Task: estimate the r²SCAN result for CrEuO4 (No. 141).
Answer: E_f -2.62 eV per atom

Q: What does r²SCAN give for AuLa4LiO8 (No. 65)?
A: The E_f is -2.98 eV per atom.

Task: estimate the r²SCAN result for Li3GaB2O6 (No. 2).
Answer: E_f -2.43 eV per atom

Task: estimate the r2SCAN+U result for Ti3O5F (No. 2).
Answer: E_f -3.32 eV per atom

As measured, BaMoO4 (I41/a) has a formation enthalpy of -373.8 kcal/mol (298 K).
Task: estimate the r²SCAN result for BaMoO4 (barium molybdate(VI)) (No. 141).
Answer: E_f -2.73 eV per atom

Q: What does r²SCAN give for Sc3Te2S2 (No. 12)?
A: The E_f is -1.79 eV per atom.

Q: What does r²SCAN give for LiNb3O8 (lithium triniobate) (No. 15)?
A: The E_f is -2.86 eV per atom.

Task: estimate the r²SCAN result for MnMg3N4 (No. 31).
Answer: E_f -0.68 eV per atom

Q: What does r²SCAN give for PtNa2C2 (No. 164)?
A: The E_f is -0.14 eV per atom.

Experiment gives CaSiO3 (α (cyclowollastonite), P-1) a formation enthalpy of -1628.4 kJ/mol (298.15 K).
Q: What does r²SCAN give for cubic CaSiO3 perovskite (Pm-3m)?
A: The E_f is -3.08 eV per atom.

Task: estimate the r²SCAN result for Sr2Hf7O16 (R-3).
Answer: E_f -3.74 eV per atom

When SiO2 (cristobalite) is measured, the formation enthalpy is -909.5 kJ/mol (298 K, marked uncertain).
Q: What does r²SCAN give for SiO2 (silicon(IV) oxide) (No. 20)?
A: The E_f is -3.01 eV per atom.

Q: What does r²SCAN give for Tl2B12H12 (Fm-3)?
A: The E_f is -0.24 eV per atom.

Task: estimate the r²SCAN result for Cu2MgSiSeS3 (Cm).
Answer: E_f -0.79 eV per atom

Q: What does r2SCAN+rVV10 give for SnSr2S4 (No. 40)?
A: The E_f is -1.65 eV per atom.

Q: What does r²SCAN give for SnCdCu2Se2S2 (No. 42)?
A: The E_f is -0.48 eV per atom.

Task: estimate the r2SCAN+U result for FeS2O6 (ferrous dithionate) (No. 2).
Answer: E_f -1.44 eV per atom

Q: What does r²SCAN give for ThRb2F6 (No. 189)?
A: The E_f is -3.88 eV per atom.

Task: estimate the r²SCAN result for TiNdNaO4 (No. 129).
Answer: E_f -3.22 eV per atom

Q: What does r²SCAN give for CoNiAs (Amm2)?
A: The E_f is -0.10 eV per atom.

Q: What does r²SCAN give for G-phase Al16Ni7Zr6?
A: The E_f is -0.68 eV per atom.

Task: estimate the r²SCAN result for Ti2Nd2O5S2 (No. 139).
Answer: E_f -3.16 eV per atom

Q: What does r²SCAN give for pyrochlore terbium tin oxide?
A: The E_f is -2.86 eV per atom.

Task: estimate the r²SCAN result for TlZr2P3O12 (No. 167).
Answer: E_f -2.84 eV per atom

Q: What does r²SCAN give for UCuBa2O6 (No. 87)?
A: The E_f is -2.83 eV per atom.

Q: What does r2SCAN+rVV10 give for LaAgTeS (R-3m)?
A: The E_f is -1.48 eV per atom.

Task: estimate the r2SCAN+rVV10 result for In2HfF6 (P-3m1).
Answer: E_f -3.07 eV per atom

Q: What does r²SCAN give for ZnAsF7 (No. 74)?
A: The E_f is -2.38 eV per atom.

Task: estimate the r²SCAN result for IrLuBa2O6 (No. 225).
Answer: E_f -2.63 eV per atom

Q: What does r²SCAN give for InGd3O6 (No. 36)?
A: The E_f is -3.21 eV per atom.

Q: What does r²SCAN give for Dy2OS2 (P21/c)?
A: The E_f is -2.98 eV per atom.

Task: estimate the r2SCAN+rVV10 result for Ba2GeTe2S2 (No. 11).
Answer: E_f -1.53 eV per atom